With transition-state theory on r²SCAN+rVV10, we obtain for the reaction C-H* + RuO4 → C-(RuO4·H)* on methylated amorphous SiO2 with 2.8 × 10¹⁴ Si-CH3/cm² and 1.4 × 10¹⁴ OH/cm² (SiOCH model) (1.45 nm² cell, gas at 10 Pa) (remark: this method missed its lab check on sticking probabilities; a lower, reacted state exists; one patch of a glass that a learned potential made; the slab may have a lower form) an Arrhenius activation energy referenced to the adsorbed state at 250 °C of 1.27 eV, a lg(A/s⁻¹) for the forward reaction of the adsorbed reactant, T = 250 °C of 11.5, a log10 of the first-order rate constant for reaction of the adsorbed species, in s⁻¹, at 250 °C of -0.8, a log10(k_−1/s⁻¹) for the reverse step at 250 °C of -6.3 and a log10 of the probability of reaction per gas-surface collision at 250 °C of -11.5.